Simulation summary

At the r2SCAN meta-GGA level, the (001) surface of Mg6Pt5Ag (space group P2/m) (6.8 Å film) shows a surface energy per unit area of 1.3 J m⁻².
According to SG4, the (100) surface of tetragonal zircon BiVO4 (space group I41/amd) (3.7 Å film) (remark: doubtful: it includes the strain energy of another functional's geometry) has a surface energy per unit area of 0.3 J m⁻².